DFT results

Task: estimate the rev-vdW-DF2 result for the band of the Hf-O stretch of O bonded to B and Hf (one mode per cell) at the reacting site after the step B-O-H* + HfCl4 → B-O-HfCl3* + HCl (earlier: BCl3 binds at O-H and loses Cl as HCl, then H2O replaces the grafted group's Cl with OH, releasing HCl (twice)) on α-cristobalite SiO2(101) with 4.9 single silanols per nm² (1.6 nm² cell) (remark: such values missed their lab check in r2SCAN+rVV10; the product may have lower forms; less sure, as it couples to atoms that were held).
Answer: band position (harmonic approximation) 605 cm^-1